DFT results

When Fe1 Ni5 [P4/mmm] is calculated with EAM (force field) (remark: without LO-TO splitting), the highest Γ-point phonon frequency is 448 cm⁻¹. When AlB2-type MgB₂ is calculated with vdW-DF3-opt2 (remark: without LO-TO splitting), the highest Γ-point phonon frequency is 684 cm⁻¹.